Formula & Symmetry & Case & Theory & Remark & Result \\
\hline
gas-phase dissociative electron attachment e⁻ + MoCpMe2 → MoMe2 + Cp⁻ & - & - & B2GP-PLYP-D3(BJ)//ωB97X-D3(BJ) & not checked against measurements; a ground state's spin is unsure & thermochemical threshold energy at 0 K 1.62 eV \\
Cl_O defect in a-In-Ga-Zn-O with a cation ratio of In:Ga:Zn = 1:3:6 & - & in place of an O atom that had two Ga neighbors at 1.82 and 1.83 Å and one Zn neighbor at 1.98 Å & HSE06 & a learned potential made the glass; not checked against measurements; one site in one model; the ion has left its site, so it's more like an interstitial near a neutral vacancy & transition level below conduction band (+1/-1) 0.09 eV \\
free pair of neutral hydrogen and platinum atoms & - & lowest-energy electronic state found & scalar-relativistic r2SCAN & - & highest occupied orbital energy (1.3 Å apart) -6.05 eV \\
clean Ru(0001) surface & - & reaction Ru(dmpd)2 → C14H21Ru* + H* (by C-H scission; Ru(dmpd)2 = bis(2,4-dimethylpentadienyl)ruthenium) at a full inhibitor layer of acetic acid (bound by AcOH → C2H3O2* + ½ H2; 7.6 per nm²), 1.57 nm² supercell & r2SCAN+rVV10 & not checked against measurements; from a constrained structure, not a true saddle; the inhibitors move aside, over an unknown barrier & transition-state energy (relative to the separated reactants) 4.06 eV; activation barrier (from the adsorbed state) 4.59 eV; shift of the transition-state energy by the inhibitor (inhibited less uninhibited surface, each at its best site) 7.71 eV \\
hydroxylated monoclinic HfO2(-111), with 2.3 terminal OH and 2.3 bridging OH per nm² & - & band of the antisymmetric Hf-O stretch of O bonded to three Hf (mixed with the skeletal bend at Hf bonded to seven O; antisymmetric Hf-O stretch of O bonded to two Hf; one mode per cell) at the reacting site after the step (O)2HfCl2* + H2O → (O)2HfCl(OH)* + HCl (earlier: HfCl4 binds at O-H and loses Cl as HCl, then the grafted group loses Cl as HCl to another O-H), 1.3 nm² cell & r2SCAN+rVV10 & not checked against measurements; the product may have lower forms & infrared intensity (per cell, field normal to the surface) 220 km/mol \\
Ru$_{2}$Si & Pnma & O dopant on a Si site (O$_\text{Si}$) & r2SCAN + defect scattering theory & not checked against measurements & residual resistivity in the dilute limit (averaged over directions) 29.7 μΩ cm per at.%; residual resistivity in the dilute limit (along a) 33.2 μΩ cm per at.%; residual resistivity in the dilute limit (along b) 18.4 μΩ cm per at.%; residual resistivity in the dilute limit (along c) 37.3 μΩ cm per at.% \\
O vacancy with added N near the amorphous SiO$_{2}$/amorphous InGaZnO$_{4}$ interface & - & 3.3 Å deep in a-InGaZnO$_{4}$, measured from interface 1 & TASK & one site in one model; the passivant doesn't stay bonded at the defect; includes a wider rearrangement of the stack; an unsure charge correction; its depth differs with its charge; the same calculation in HSE06 missed its lab check & transition level above valence band of amorphous InGaZnO4 (+4/+1) 1.21 eV \\
amorphous SiC:H with a hydrogen content of 42 at.% (simulation cell Si$_{40}$C$_{44}$H$_{60}$) & - & reaction Si-Si + H2O → Si-OH + H-Si of one molecule with one Si-Si bond, at the bond giving the lowest saddle point located & PBE0-D3(BJ) on r2SCAN+rVV10 geometries & barely checked against measurements; the glass is a bond-switching model; probably about 0.2 eV too low, to judge by coupled cluster on molecules & activation barrier (from the molecule's lowest state beside the bond) 1.79 eV \\
F adsorbed on clean NiAl(110), coverage 17.3 nm⁻² & - & reaction 1/2 F2(g) → F(surface), 0.92 nm² surface cell & rev-vdW-DF2//r2SCAN+rVV10 & r2SCAN+rVV10 missed its lab check; a rebuilt layer, which a real surface needn't reach & mean reaction energy (from zero up to this coverage) -4.24 eV; mean reaction energy (from 13.0 per nm² up to this coverage) -4.16 eV \\
a-SiCN:H with 39 at.% H (modeled as Si$_{36}$N$_{22}$C$_{28}$H$_{54}$) & - & reaction Si-CH3 + H2O → Si-OH + CH4 of one molecule with one Si-CH3 bond, one bond chosen as representative, 1.86 Å long, coordination 2 N + 2 C at the attacked Si and 3 H + 1 Si at the leaving C, angles to the bond at that C 110°, 110°, 113° & r2SCAN+rVV10 & this method missed its lab check on reaction energies; the glass is a bond-switching model & reaction energy (from the free gas and the empty glass, with the by-product removed to the gas, negative if favourable) -1.20 eV \\
polar orthorhombic (Pca21) ZrO$_{2}$ with Ce on 18.8% of the cation sites & - & no applied stress, one quasirandom Zr$_{26}$Ce$_{6}$O$_{64}$ supercell, single-domain homogeneous reversal by way of the T phase (P4_2/nmc) & HSE06 on r2SCAN+rVV10 geometries & - & computed band gap (at the transition state) 3.86 eV \\
elementary step AlHF$_{2}$* → AlF$_{2}$* + H* at the Al/Ir-terminated (110) surface of IrAl & - & - & r2SCAN+rVV10//rev-vdW-DF2 & this method puts whole depositions too far uphill; a bond is so stretched that an adsorbate may be little more than its pieces & reaction energy (each species adsorbed separately) 0.09 eV \\
clean Si(001)-(2×1) surface & - & reaction SiH2Cl2(g) → SiH2Cl* + Cl* (dissociative adsorption; the two halves go to the two atoms of one dimer) at whichever two nearby dimer atoms give the lowest path (bare Si and bare Si), 2.36 nm² surface cell & r2SCAN+rVV10 & - & Si-Si distance at the transition state (a bond that the reaction forms) 2.89 Å; Cl-Si distance at the transition state (a bond that the reaction forms) 2.34 Å; Si-Cl distance at the transition state (a bond that the reaction breaks) 2.19 Å; lower bound on the transition state's imaginary frequency 57 cm-1 \\
the gas-phase dissociative ionization e⁻ + Sc(OMe)3 → Sc(OMe)2 + OCH3⁺ (rearranged) + 2 e⁻ & - & - & B2GP-PLYP-D3(BJ)//ωB97X-D3(BJ) & not checked against measurements & thermochemical threshold energy at 0 K 12.09 eV \\
the reaction Me-amd* → CH3NC(CH3)NCH2* + H* on Rh(111) & - & Me-amd: N,N'-dimethylacetamidinate & harmonic transition-state theory on rev-vdW-DF2 & this method missed its lab check on barriers & log10 of the forward rate constant in s⁻¹ (200 °C) 9.6; log10 of the forward rate constant in s⁻¹ (300 °C) 10.2; log10 of the forward rate constant in s⁻¹ (400 °C) 10.6; log10 of the backward rate constant in s⁻¹ (300 °C, per site at unit coverages) 6.0 \\
gas-phase abstraction pathway from Ta(CH$_{3}$)$_{3}$Cl$_{2}$ + H to Ta(CH$_{3}$)$_{3}$Cl + HCl & - & - & PW6B95-D3(BJ)//ωB97X-D3(BJ) & the same calculation in ωB97M-V missed its lab check on transition metals' reaction enthalpies; strong spin-orbit coupling is left out & reaction enthalpy at 298 K -3.7 kJ/mol \\
amorphous Ta$_{2}$O$_{5}$ with 4.7 OH/nm² & - & reaction O-H* + Hf(NMe2)4 → O-Hf(NMe2)3* + HNMe2 (Hf(NMe2)4 = tetrakis(dimethylamido)hafnium) at a full inhibitor layer of butanethiol (bound by BuSH + OH* → C4H9S* + H2O; 3.1 per nm²), less one molecule per cell,, 1.27 nm² supercell & r2SCAN+rVV10 & not checked against measurements; one patch of a glass that a learned potential made; other bonds change too; the slab has a lower form & reaction energy (from the separated reactants to the adsorbed products) -3.55 eV; reaction energy (from the separated reactants to the separated products) -1.67 eV \\
MgAl2 & I41/amd & - & LAK & not checked against measurements & Fermi surface area summed over both spins 39.4 Å⁻²; mean Fermi velocity 12.3 ×10⁵ m/s; density of states at the Fermi level 0.378 states/(eV atom) \\
amorphous 2:1:3 indium-gallium-zinc oxide & - & hydroxyl's O at interstitial H (charge +1) & LAK on r2SCAN geometries & such values missed their lab check; a learned potential made the glass; some sites include a lasting rearrangement of the glass & size of the quadrupole coupling C_Q of ¹⁷O (mean over 8 sites) 5.03 MHz; size of the quadrupole coupling C_Q of ¹⁷O (lowest of 8 sites) 3.10 MHz; size of the quadrupole coupling C_Q of ¹⁷O (highest of 8 sites) 6.53 MHz; scatter (1σ) of the size of the quadrupole coupling C_Q of ¹⁷O (over 8 sites) 1.10 MHz \\
interstitial H near the interface of HfO2/SiO2 on Si(110) & - & 2.7 Å into the amorphous SiO2 from interface 4, the lower (110) face of Si against SiO2, bonded to 1 O at charge +1, bonded to 1 H at charge -1 & HISS & one site in one model; the defect moves or rebonds away from this site; its depth differs with its charge; the same calculation in HSE06 missed its lab check & transition level above valence band of Si (+1/-1) 1.13 eV \\
RhAl & Pm-3m & Rh–vacancy pair on the Al sublattice & PBEsol & not checked against measurements & binding energy (positive if they attract) (Al vacancy and Rh on Al's site) -0.19 eV \\
gaseous HfEt(NMe2)2 & - & name: bis(dimethylamido)(ethyl)hafnium & binary-encounter-Bethe (BEB) theory on Hartree-Fock orbitals with an ωB97M-V threshold & not checked against measurements; Hartree-Fock's electronic state may differ from DFT's & total electron-impact ionization cross section at 50 eV 25.0 Å²; total electron-impact ionization cross section at 70 eV 26.3 Å²; total electron-impact ionization cross section at 100 eV 25.4 Å²; total electron-impact ionization cross section at 200 eV 20.1 Å²; total electron-impact ionization cross section at 500 eV 11.7 Å²; total electron-impact ionization cross section at 1000 eV 7.09 Å² \\
gas-phase dissociative attachment (e + TaO(OH) → OH⁻ + TaO) & - & - & ωB97M-V//ωB97X-D3(BJ) & not checked against measurements; spin-contaminated & thermochemical threshold energy at 0 K 3.29 eV \\
gaseous In(PH3) & - & name: (phosphine)indium & binary-encounter-Bethe (BEB) theory on Hartree-Fock orbitals with an ωB97M-V threshold & not checked against measurements & total electron-impact ionization cross section at 50 eV 10.5 Å²; total electron-impact ionization cross section at 70 eV 10.3 Å²; total electron-impact ionization cross section at 100 eV 9.47 Å²; total electron-impact ionization cross section at 200 eV 7.13 Å²; total electron-impact ionization cross section at 500 eV 4.13 Å²; total electron-impact ionization cross section at 1000 eV 2.51 Å² \\
4H-SiC (P63mc) with Sn on 2.08% of the C sites (1.0×10²¹ cm⁻³) & - & periodic array of neutral dopants, site beside 4 Si (hexagonal), at the undoped r2SCAN lattice, site symmetry 3m, no spin-orbit coupling & HSE06 on r2SCAN geometries & not checked against measurements & computed band gap of the undoped host 3.136 eV \\
gas-phase reaction SiBr(CH3)3 → SiBr(CH3)2 + CH3 & - & - & optB88-vdW//PBE0-D3(BJ) & not checked against measurements & reaction enthalpy at 298 K 362.3 kJ/mol \\
clean W(110) surface & - & tetrakis(dimethylamido)molybdenum adsorbed on a full inhibitor layer of aniline (bound by aniline → C6H6N* + ½ H2; 2.0 per nm²), less one molecule per cell,, 1.48 nm² supercell & rev-vdW-DF2//r2SCAN+rVV10 & not checked against measurements & molecular adsorption energy (negative if bound) -2.43 eV \\
Er-doped polar orthorhombic HfO$_{2}$ (Pca2₁) with Er on 6.25% of cation sites and charge-compensating vacancies on 1.56% of O sites & - & zero stress, single Hf$_{30}$Er$_{2}$O$_{63}$ SQS, homogeneous polarization switching via Pbcm, O ions crossing the cation planes & r2SCAN+rVV10 & this method missed its lab check; real films switch at far lower fields & intrinsic coercive field from the path's steepest slope (forward) 18.7 MV/cm; intrinsic coercive field from the path's steepest slope (backward) 17.8 MV/cm \\
the reaction vtms* → Si(CH3)2(CHCH2)* + CH3* on Cu(111) & - & vtms: vinyltrimethylsilane, SiC5H12 & RPBE//rev-vdW-DF2 & - & energy of the transition state relative to the gas-phase reactant 2.46 eV \\
pristine TiN(100) & - & C atom (bonded to H, O and C, and to Ti of the surface) of intact adsorbed benzaldehyde, areal coverage of 0.86 per square nanometer & r2SCAN+rVV10 & - & bond length C-H 1.09 Å; bond length C-O 1.34 Å; bond length C-C 1.40 Å; bond length C-Ti (to the surface) 2.54 Å; height above the adsorbate-free surface's top heavy atom 2.2 Å \\
adlayer of NiCp on Ni(111) & - & surface cell area 0.85 nm² & rev-vdW-DF2 & not checked against measurements & mean formation energy per adsorbate (1.2 per nm², against Ni(s), CH4(g) and H2(g)) 5.20 eV; mean formation energy per adsorbate (2.4 per nm², against Ni(s), CH4(g) and H2(g)) 5.23 eV; mean formation energy per adsorbate (3.5 per nm², against Ni(s), CH4(g) and H2(g)) 5.21 eV; mean formation energy per adsorbate (4.7 per nm², against Ni(s), CH4(g) and H2(g)) 5.58 eV \\
fcc copper(111) / fcc iridium(111) & - & stack order bottom → top, 16:13 coincidence-lattice match, strained by at most 1.6%, twist angle 14° between consecutive crystals' close-packed rows & r2SCAN & an idealized interface & interlayer spacing (between the lower Cu and the upper Ir) 2.26 Å; shortest Cu-Ir distance (between the lower Cu and the upper Ir) 2.46 Å \\